MACE-MPA-0 (machine-learned potential) predicts that rhombohedral TiBi2RuO6 (space group R3) (remark: without LO-TO splitting) has a highest optical phonon frequency at Γ of 577 cm^-1.
DFT-r2SCAN predicts that tetragonal Mg7MnO8 (space group P4/mmm) has an enthalpy of formation of -2.9 eV per atom.
r2SCAN50 predicts that rhombohedral NaAlS2 (space group R3m) has a calculated minimum vertical band gap of 6.179 eV and a median optical transition energy of 10.20 eV.
r2SCAN+SOC predicts that Mo3CAs (space group Cmcm) has a V/N of 14 Å³/atom.